DFT results

According to PET-OMat-S (machine-learned potential), PRhY [#189] has a single-crystal elastic constant C44 of 72.51 GPa, a Poisson's ratio (Hill) of 0.327, a longitudinal sound velocity vl (polycrystalline) of 5.292 km/s, a transverse elastic wave velocity in the polycrystal of 2.683 km/s and a Debye temperature derived from elastic moduli of 346.7 K.